Compound	Symmetry	System	Method	Remark	Result
IrBiS	Pca2<sub>1</sub>	(100)-oriented surface, film 6.1 angstroms in thickness	r²SCAN+rVV10+SOC	-	electron affinity 4.36 eV
Ta<sub>5</sub>Mo<sub>4</sub>Ni	P4/mmm	-	DFT-PBEsol	without LO-TO splitting	highest phonon wavenumber at q = 0 (without LO–TO splitting) 244 cm⁻¹
YRh<sub>2</sub>Ga<sub>2</sub>	Cmme	aluminum replacing gallium (Al<sub>Ga</sub>) (4-fold site), sublattice concentration 1/12	r²SCAN+SOC	doubtful: it includes the strain energy of another functional's geometry	substitutional energy -0.28 eV
fergusonite LaNbO4	C2/c	Ru substituting for Nb, 1 in 4	SOGGA11	-	total magnetization of the cell 0.999 μ_B; maximum local spin moment 0.605 μ_B
SrCaGaSi	Amm2	scandium replacing calcium (Sc<sub>Ca</sub>), sublattice concentration 1/7	DFT-HSE06	-	electronic density of states near the Fermi level (within about 0.4 eV) 0.276 states/eV per atom
Co<sub>6</sub>Ni<sub>7</sub>Cu	P3m1	-	DFT-PBEsol	-	length of lattice vector a 2.455 Å; lattice constant c 28.04 Å
Ga5As3Te3	Pmm2	-	PBEsol+D3(BJ)	-	electronic density of states near the Fermi level (within about 0.4 eV) 0.080 states/eV per atom
Ga8PAs4Sb3	Cm	neutral Sb-on-Ga antisite (site 5 of 8), 32-atom cell	DFT-r2SCAN	-	mean outward displacement of first-shell atoms from the defect site 0.213 Å; greatest distance moved by any host atom 0.560 Å
TiRu<sub>3</sub>Al<sub>2</sub>	Cmmm	-	DFT-HSE06	doubtful: it includes the strain energy of another functional's geometry	ΔE<sub>f</sub> -0.93 eV/atom
Cs<sub>2</sub>AgPbBr<sub>6</sub>	I4/m	-	DFT (LDA)	-	cell volume per atom 32.9 Å^3/atom
KLaSiS<sub>4</sub>	P2<sub>1</sub>	lead replacing potassium (Pb<sub>K</sub>), sublattice concentration 1/4	DFT-r2SCAN	-	length of lattice vector a 6.657 Å; unit cell dimension b 6.618 Å; lattice constant c 8.691 Å; ⟨d⟩ from the doped site to its 8 NNs 3.339 Å; ΔV<sub>atom</sub>/V<sub>atom</sub> -0.110 %
Sr<sub>2</sub>Ag<sub>4</sub>In<sub>3</sub>Al	P-4m2	neutral aluminum on the silver site (Al<sub>Ag</sub>) (site 3 of 3), supercell size: 30 atoms, reference: pure elements	DFT-PBEsol	-	energy of formation 0.10 eV